Relaxed structures from a DFT study of an N vacancy near the interface of h-BN on monolayer WSe2

They can include metastable forms and reference structures, such as a clean host or a free molecule. Learned potentials proposed many of the starting structures, and made any amorphous part.

A periodic cell (B168N167Se64W32, charge -1), relaxed in HSE06+D3(BJ):
431
Lattice="13.1978 11.4296 0 -13.1978 11.4296 0 0 0 16.7688" pbc="T T T"
Se -0.242 16.414 1.406
Se -1.959 2.163 1.589
Se 1.348 2.172 1.59
Se -3.61 5.018 1.586
Se -0.308 5.022 1.586
Se 3.002 5.021 1.595
Se -8.569 7.876 1.583
Se -5.262 7.874 1.589
Se -1.959 7.883 1.592
Se 1.344 7.88 1.589
Se 4.654 7.878 1.595
Se 7.976 7.853 1.603
Se -10.198 10.737 1.575
Se -6.908 10.724 1.598
Se -3.606 10.729 1.576
Se -0.314 10.746 1.587
Se 2.989 10.738 1.593
Se 6.299 10.724 1.595
Se 9.593 10.723 1.585
Se -8.557 13.592 1.595
Se -5.275 13.586 1.596
Se 1.334 13.604 1.602
Se 4.644 13.586 1.581
Se 7.942 13.589 1.59
Se -3.582 16.41 1.634
Se 2.982 16.445 1.602
Se 6.285 16.448 1.589
Se -6.893 16.452 1.593
Se -1.922 19.298 1.617
Se 1.287 19.289 1.64
Se -0.303 22.181 1.585
Se -1.978 13.653 1.652
W -0.304 1.22 3.235
W -1.959 4.071 3.234
W 1.342 4.074 3.236
W 4.653 4.074 3.243
W -6.917 6.927 3.235
W -3.611 6.921 3.235
W -0.307 6.925 3.235
W 2.995 6.929 3.238
W 6.303 6.922 3.246
W -8.566 9.774 3.237
W -5.243 9.774 3.239
W -1.96 9.79 3.238
W 1.333 9.785 3.237
W 4.642 9.782 3.238
W 7.953 9.772 3.242
W 11.258 9.83 3.241
W -10.204 12.633 3.238
W -6.915 12.632 3.244
W -3.666 12.601 3.247
W -0.306 12.636 3.241
W 3.005 12.646 3.238
W 6.29 12.637 3.236
W 9.589 12.629 3.236
W 1.272 15.539 3.244
W 4.646 15.478 3.236
W 7.94 15.497 3.234
W -0.337 18.118 3.245
W 2.997 18.353 3.238
W 1.347 21.271 3.238
W -5.297 15.457 3.26
W -1.75 15.653 3.252
W -3.583 18.339 3.258
Se -1.972 13.645 4.839
Se 1.293 19.292 4.839
Se -1.959 2.166 4.88
Se 1.345 2.173 4.882
Se -3.609 5.018 4.882
Se -0.31 5.022 4.882
Se 2.994 5.022 4.882
Se -8.567 7.875 4.889
Se -5.261 7.87 4.883
Se -1.959 7.88 4.879
Se 1.341 7.879 4.883
Se 4.645 7.883 4.885
Se 7.966 7.864 4.892
Se -10.198 10.736 4.9
Se -6.91 10.717 4.881
Se -3.605 10.719 4.905
Se -0.312 10.741 4.889
Se 2.988 10.738 4.881
Se 6.296 10.729 4.881
Se 9.594 10.73 4.893
Se -8.563 13.589 4.888
Se -5.278 13.572 4.903
Se 1.338 13.6 4.879
Se 4.646 13.587 4.891
Se 7.942 13.592 4.88
Se -3.582 16.414 4.9
Se 2.99 16.447 4.875
Se 6.287 16.448 4.88
Se -6.907 16.456 4.904
Se -1.912 19.31 4.879
Se -0.3 22.187 4.89
Se -0.232 16.42 5.089
N -5.461 15.025 8.248
B -5.002 16.362 8.238
B 0.157 0.843 8.294
N -0.784 1.931 8.284
B 2.044 2.478 8.277
N -3.143 2.748 8.281
B -0.313 3.294 8.276
N 1.103 3.568 8.278
B -2.671 4.111 8.292
B 3.932 4.111 8.29
N -1.256 4.383 8.285
B -5.028 4.927 8.289
B 1.575 4.928 8.288
N -3.613 5.2 8.315
N 2.994 5.199 8.314
B -0.784 5.745 8.28
B 5.829 5.736 8.266
N -5.971 6.017 8.282
N 0.633 6.017 8.28
B -3.141 6.561 8.295
B 3.466 6.556 8.292
N -1.726 6.834 8.289
N 4.891 6.823 8.282
B -5.499 7.379 8.277
B 1.105 7.377 8.275
B 7.698 7.379 8.254
N 2.524 7.646 8.282
N -4.083 7.653 8.285
B -7.858 8.194 8.279
B -1.255 8.197 8.277
B 5.345 8.189 8.27
N -6.443 8.47 8.284
N 0.16 8.467 8.281
N 6.764 8.456 8.273
B -10.215 9.01 8.28
B -3.612 9.013 8.278
B 2.988 9.008 8.275
B 9.59 8.995 8.262
N -8.801 9.285 8.28
N -2.198 9.291 8.277
N 4.405 9.277 8.276
B -5.97 9.83 8.294
B 0.629 9.828 8.291
B 7.23 9.823 8.287
N -11.161 10.095 8.288
N -4.555 10.105 8.289
N 2.044 10.097 8.286
N 8.646 10.077 8.279
B -8.327 10.646 8.29
B 4.873 10.64 8.288
B 11.469 10.639 8.285
B -1.727 10.652 8.285
N -6.911 10.922 8.316
N -0.315 10.921 8.314
N 6.289 10.908 8.315
B 9.115 11.449 8.276
B -10.684 11.458 8.282
B -4.082 11.462 8.276
B 2.514 11.458 8.282
N -9.266 11.737 8.284
N 3.929 11.729 8.283
N 10.527 11.724 8.278
N -2.672 11.751 8.274
B -6.44 12.278 8.291
B 0.157 12.277 8.295
B 6.757 12.272 8.295
N -11.625 12.546 8.289
N 1.567 12.548 8.294
N 8.172 12.538 8.287
N -5.023 12.557 8.283
B -8.792 13.097 8.275
B -2.198 13.107 8.261
B 4.397 13.092 8.279
B 10.999 13.09 8.275
N -7.369 13.377 8.279
N -0.793 13.374 8.282
N 5.813 13.361 8.287
B -4.557 13.904 8.255
B 2.034 13.91 8.286
B 8.641 13.904 8.276
N -9.736 14.183 8.281
N -3.155 14.224 8.26
N 3.449 14.181 8.288
B -6.902 14.736 8.262
B -0.328 14.727 8.282
B 6.283 14.723 8.278
N 1.082 15.002 8.299
N 7.698 14.994 8.278
B 3.924 15.541 8.299
B -2.684 15.557 8.264
N -7.841 15.814 8.278
N -1.301 15.83 8.291
N 5.338 15.811 8.288
B 1.567 16.357 8.311
N 2.978 16.629 8.328
B -0.781 17.173 8.28
B 5.812 17.173 8.282
N -5.924 17.435 8.257
N 0.618 17.445 8.313
B -3.148 17.968 8.257
B 3.453 17.99 8.303
N -1.76 18.227 8.27
N 4.867 18.262 8.293
B 1.096 18.807 8.287
N -4.078 19.032 8.261
N 2.508 19.078 8.293
B -1.269 19.614 8.263
N 0.141 19.884 8.281
N -2.204 20.698 8.269
B 0.622 21.251 8.292
N -0.318 22.339 8.315
N 0.157 0.848 11.62
B -0.786 1.936 11.622
N 2.042 2.481 11.62
B -3.143 2.753 11.622
N -0.314 3.297 11.621
B 1.099 3.569 11.622
N -2.671 4.113 11.622
N 3.928 4.114 11.617
B -1.257 4.386 11.623
N -5.028 4.93 11.622
N 1.571 4.93 11.621
B -3.614 5.202 11.623
B 2.984 5.202 11.621
N -0.786 5.746 11.622
N 5.813 5.747 11.609
B -5.971 6.018 11.623
B 0.628 6.019 11.623
N -3.143 6.563 11.622
N 3.456 6.563 11.619
B -1.729 6.835 11.623
B 4.869 6.836 11.617
N -5.499 7.379 11.622
N 1.099 7.38 11.621
N 7.698 7.379 11.602
B -4.085 7.651 11.623
B 2.513 7.652 11.622
N -7.856 8.195 11.622
N -1.257 8.196 11.621
N 5.341 8.196 11.615
B -6.442 8.467 11.623
B 0.156 8.468 11.623
B 6.754 8.469 11.615
N -10.213 9.012 11.62
N -3.614 9.012 11.621
N 2.985 9.013 11.62
N 9.584 9.012 11.607
B -8.799 9.284 11.623
B -2.2 9.284 11.622
B 4.398 9.285 11.621
N -5.971 9.828 11.62
N 0.628 9.829 11.62
N 7.227 9.829 11.615
B -11.155 10.1 11.621
B -4.557 10.099 11.621
B 2.042 10.101 11.622
B 8.64 10.102 11.616
N -8.327 10.645 11.621
N -1.729 10.645 11.618
N 4.87 10.645 11.62
N 11.469 10.644 11.615
B -6.914 10.916 11.621
B -0.315 10.917 11.62
B 6.284 10.918 11.621
N -10.684 11.461 11.62
N -4.086 11.461 11.615
N 2.513 11.462 11.62
N 9.112 11.461 11.617
B -9.27 11.733 11.622
B -2.672 11.733 11.617
B 3.927 11.734 11.622
B 10.526 11.734 11.62
N -6.442 12.278 11.615
N 0.156 12.278 11.616
N 6.755 12.278 11.62
B -11.627 12.55 11.622
B -5.029 12.548 11.615
B 1.571 12.55 11.62
B 8.169 12.55 11.621
N -8.799 13.094 11.619
N -2.201 13.094 11.608
N 4.399 13.094 11.621
N 10.998 13.094 11.62
B -7.386 13.365 11.618
B -0.786 13.366 11.614
B 5.813 13.367 11.623
N -4.557 13.911 11.603
N 2.042 13.911 11.618
N 8.641 13.91 11.621
B -9.742 14.182 11.621
B -3.143 14.181 11.607
B 3.456 14.183 11.622
N -6.913 14.727 11.609
N -0.315 14.727 11.607
N 6.284 14.727 11.622
B -5.5 14.998 11.608
B 1.1 14.999 11.616
B 7.698 14.999 11.623
N -2.672 15.544 11.593
N 3.928 15.543 11.621
B -7.857 15.815 11.616
B -1.256 15.816 11.607
B 5.342 15.816 11.623
N -5.028 16.36 11.593
N 1.571 16.36 11.614
B -3.614 16.632 11.602
B 2.986 16.632 11.621
N -0.786 17.176 11.601
N 5.813 17.176 11.622
B -5.972 17.449 11.607
B 0.63 17.449 11.614
N -3.143 17.992 11.592
N 3.456 17.993 11.62
B -1.727 18.265 11.606
B 4.871 18.264 11.623
N 1.1 18.809 11.613
B -4.086 19.082 11.607
B 2.515 19.081 11.62
N -1.257 19.625 11.606
B 0.158 19.898 11.615
B -2.2 20.715 11.613
N 0.628 21.258 11.617
B -0.314 22.347 11.619
B 0.156 0.85 14.946
B -2.673 4.117 14.95
B 3.926 4.117 14.95
N -3.615 5.206 14.927
N 2.984 5.206 14.927
B -3.143 6.565 14.947
B 3.456 6.565 14.948
B -5.972 9.832 14.949
B 7.226 9.832 14.949
B 11.469 10.648 14.949
N -6.914 10.92 14.926
N -0.315 10.92 14.925
N 6.283 10.921 14.927
B -6.442 12.28 14.946
B 0.156 12.281 14.941
B 6.755 12.281 14.947
N -5.028 12.552 14.95
N 1.57 12.552 14.946
N -0.786 13.369 14.942
N -3.144 14.186 14.946
B -0.316 14.731 14.936
N 1.099 15.003 14.933
B -2.672 15.547 14.928
B 3.925 15.547 14.944
N -1.259 15.818 14.908
B -5.027 16.364 14.95
B 1.57 16.364 14.925
N -3.615 16.635 14.912
N 2.984 16.635 14.914
B -0.786 17.179 14.923
N 0.628 17.452 14.915
B -3.142 17.995 14.934
B 3.455 17.995 14.94
N -1.729 18.267 14.926
B 1.099 18.812 14.945
N -4.085 19.084 14.947
N 2.514 19.084 14.947
N 0.155 19.901 14.944
B 0.627 21.261 14.943
N -0.315 22.35 14.922
N -0.786 1.939 14.957
B 2.041 2.483 14.965
N -3.144 2.756 14.96
B -0.315 3.3 14.966
N 1.099 3.573 14.964
N -1.259 4.388 14.957
B -5.028 4.934 14.954
B 1.571 4.934 14.954
B -0.787 5.749 14.962
B 5.813 5.749 14.96
N -5.971 6.022 14.962
N 0.628 6.022 14.962
N -1.729 6.837 14.953
N 4.87 6.837 14.952
B -5.5 7.383 14.966
B 1.099 7.383 14.967
B 7.699 7.383 14.962
N -4.085 7.654 14.957
N 2.514 7.654 14.958
B -7.858 8.198 14.965
B -1.258 8.199 14.965
B 5.341 8.199 14.965
N -6.444 8.471 14.96
N 0.155 8.471 14.961
N 6.754 8.471 14.959
B -10.214 9.015 14.962
B -3.615 9.015 14.964
B 2.984 9.015 14.967
B 9.584 9.015 14.959
N -8.8 9.288 14.963
N -2.201 9.288 14.963
N 4.398 9.288 14.965
B 0.626 9.832 14.95
N -11.157 10.103 14.95
N -4.558 10.103 14.953
N 2.041 10.103 14.957
N 8.639 10.103 14.952
B -8.328 10.648 14.953
B -1.729 10.649 14.952
B 4.87 10.649 14.954
B -10.685 11.463 14.959
B -4.085 11.464 14.959
B 2.513 11.464 14.96
B 9.112 11.464 14.96
N -9.27 11.737 14.957
N -2.671 11.737 14.956
N 3.927 11.737 14.96
N 10.526 11.737 14.959
N -11.627 12.552 14.951
N 8.169 12.552 14.952
B -8.799 13.097 14.964
B -2.2 13.098 14.958
B 4.398 13.098 14.963
B 10.997 13.097 14.965
N -7.384 13.369 14.955
N 5.813 13.369 14.956
B -4.557 13.913 14.96
B 2.04 13.914 14.952
B 8.64 13.913 14.965
N -9.743 14.186 14.959
N 3.455 14.186 14.954
B -6.914 14.73 14.964
B 6.283 14.73 14.965
N -5.5 15.003 14.959
N 7.698 15.003 14.965
N -7.858 15.818 14.954
N 5.34 15.818 14.955
B 5.812 17.179 14.961
N -5.971 17.452 14.955
N 4.87 18.267 14.951
B -1.258 19.628 14.95
N -2.201 20.718 14.954
